Simulation summary

cubic dicopper oxide (Pn3̄m, cubic), Na replacing Cu next to Na replacing Cu, charge 0, atom: Na with 4 O at 2.19 to 2.44 Å, part of the defect by r2SCAN ΔSCF (remark: such values missed their lab check, which had only other elements) -> ΔEB(Na 1s) relative to Na_Cu (q = 0) -0.17 eV, Na 1s BE shift due to initial-state effects, relative to the Na-on-Cu defect at q = 0 -0.35 eV, final-state contribution to the Na 1s core-level shift relative to Na on the Cu site in charge state 0 0.18 eV
La:ZrO₂ in the antipolar Pbca phase, 6.25 cation% La, with compensating V_O on 1.56% of O sites, +2% biaxial strain relative to the polar phase's (001) plane, lowest-energy orientation for this phase, one Zr₃₀La₂O₆₃ SQS cell by LDA (remark: not checked against measurements) -> shortest pseudocubic lattice parameter 4.936 Å, length of the middle pseudocubic axis 5.142 Å, longest pseudocubic lattice constant 5.344 Å
amorphous InZnO_x (In/Zn = 1/5), O atom (bonded to 2 In and 2 Zn at 1.98 to 2.18 Å), non-defective cell, melt-quench realization 3 by LAK on r2SCAN geometries (remark: such values missed their lab check; a learned potential made the glass) -> C_Q (e²qQ/h) of ¹⁷O -1.09 MHz
zinc blende indium monophosphide (F4̄3m, cubic), P on the In site next to Mg replacing In, charge 0, C1 symmetry, local vibrational mode: the 3rd highest of 12 found about its light atoms by r2SCAN (remark: further local modes may be missing; less sure, as it changed much with one k-point; may lie within the host's longitudinal optical band) -> kinetic energy fraction of the mode localized on the smaller contributor of the 2 P neighbors at 2.51 Å from the defect Mg 0.06, squared amplitude of the normalized mass-weighted eigenvector on a P atom 2.55 Å from the defect Mg 0.04, tilt of the defect P atom's oscillation direction away from ⟨110⟩ 8 degrees
the reaction MoI4* → MoI3* + I* on Si-terminated Mo3Si(110) precovered with 7.4 Cl per nm², 1.35 nm² cell by r2SCAN+rVV10//rev-vdW-DF2 (remark: the same calculation in rev-vdW-DF2 missed its lab check on clean surfaces' barriers; the layer rearranges into a higher form than its reference, and a lower one may exist; any barrier to entering the layer is left out) -> ETS − E(gas-phase reactant) -0.82 eV
HfO2 (Pca21), La on Hf's site next to interstitial H, charge 0, C1 symmetry, local vibrational mode: the highest of 2, mainly a stretch of O-H by RPBE at r2SCAN's lattice -> harmonic vibrational frequency 3492 1/cm
La₂O₃ with an amorphous structure, reaction La-O + CH3OH → La-OCH3 + H-O of one molecule with one La-O bond, one 2.36 Å bond, chosen for its low-lying saddle point, between the attacked La (bonded to 6 O) and the leaving O (bonded to 4 La, at 98°, 102° and 103° to the bond) by r2SCAN+rVV10 (remark: a learned potential made the glass; other bonds change too; the molecule falls apart with no barrier; the attacked bond doesn't fully break) -> ΔZPE of reaction (vs. free molecule + bare glass) 0.02 eV
wurtzite AlN co-doped with Mg (16.7% of cation sites) and Sn (16.7% of cation sites), zero pressure, single Al₃₂Mg₈Sn₈N₄₈ SQS realization, uniform (no nucleation or domain walls) switching through the layered hexagonal structure by PBEsol (remark: not checked against measurements) -> polarization switching barrier 196.1 meV per formula unit, energy of the switched state referenced to the as-built state, dopants staying on the same sites -6.4 meV per formula unit, spontaneous polarisation along c, taken as half the switched charge 125.9 μC/cm2
hexagonal niobium disilicide (P6₂22, hexagonal), Cu diffusion via vacancies, on the Si sublattice, in a pair with one Si vacancy by PBEsol on r2SCAN geometries (remark: the same calculation in r2SCAN missed its lab check) -> activation energy of diffusion at a fixed vacancy concentration 0.92 eV
otherwise uncovered (110) surface of GaSb, reaction H* + H* → H2(g) (recombinative desorption) at two top atoms that face each other across a trough (Ga-H and Sb-H), in-plane supercell area 1.58 nm² by transition-state theory on HSE06-D3(BJ)//r2SCAN+rVV10 (remark: r2SCAN+rVV10 missed its lab check on barriers) -> log10(k/s⁻¹) at 400 °C 8.0, log10(k/s⁻¹) at 550 °C 8.9, log10(k/s⁻¹) at 700 °C 9.5
β-gallia, vanadium replacing Ga, charge +1, spin 1/2, on the Ga site with 6 O at a mean 2.00 Å, about Cs symmetry, nucleus: Ga with 4 O at 1.83 to 1.88 Å, 3.47 Å from the atom with the most spin, mean of 2 alike by HSE06 -> ⁶⁹Ga quadrupolar coupling constant CQ 17.9 MHz, quadrupole asymmetry parameter 0.46, Voronoi spin population of the atom 0.000 electrons
a-SiO₂ with F coverage of 4.1 nm⁻², C atom (bonded to 3 H and Hf) of intact adsorbed Hf(MeCp)2Me(OMe), surface coverage 0.69 nm⁻² by PBEsol ΔSCF on r2SCAN+rVV10 geometries (remark: not checked against measurements; one small patch, and a learned potential made the glass; the surface is metastable, as it has a lower form; partly dissociated, with a bond stretched by over 18%) -> core-level C 1s binding-energy shift (relative to C bonded to 3 H and Hf in gaseous Hf(MeCp)2Me(OMe)) 0.30 eV
amorphous InZnO_x (In/Zn = 5/1), In atom (bonded to 6 O; 3.77 Å from the defect) at an O vacancy (charge +2; the missing O was bonded to 4 In; nearest metals In at 2.4 Å, In at 2.4 Å, In at 2.5 Å, In at 2.6 Å and Zn at 3.7 Å) by r2SCAN (remark: such values missed their lab check, which had only other elements; a learned potential made the glass; the sign means little, as η is near 1) -> ¹¹⁵In NMR quadrupolar coupling parameter C_Q 223 MHz, η (EFG) 0.98
post-reaction complex of the ligand exchange Rh(CH₃)₃F₃ + Al(CH₃)₃ → Rh(CH₃)₄F₂ + Al(CH₃)₂F in the gas phase, spin multiplicity 2 by ωB97X-D3(BJ) -> Rh-F bond length (bond that breaks during the reaction) 2.17 Å, Rh–F Mayer BO (bond cleaved in the reaction) 0.28, Al-C bond length (bond that breaks during the reaction) 3.71 Å, Al–C Mayer BO (bond cleaved in the reaction) 0.00, r_Rh–C (bond formed during the reaction) 2.09 Å, Rh-C Mayer bond order (bond formed by the reaction) 0.95
clean GaN(101̄0) surface, etch step *GaBr + HBr(g) → *GaBr-Br + H (on 1 N), where Br is shared with Ga (HBr splitting its H-Br bond; once the site has reacted with 1 HBr), A_cell = 0.99 nm² by rev-vdW-DF2//r2SCAN+rVV10 (remark: not checked against measurements) -> reactant adsorption energy (negative if bound) -0.75 eV
oxidative addition Co(CH₂CHCH₂)(CO)₂(g) + CH₃OH(g) → CoH(CH₂CHCH₂)(CH₃O)(CO)₂(g) by PBE0-D3(BJ)//ωB97X-D3(BJ) (remark: the same calculation in ωB97M-V missed its lab check on activation energies) -> H(TS) − H(separated reactants) at 298 K on the singlet (S = 0) surface 134.1 kJ/mol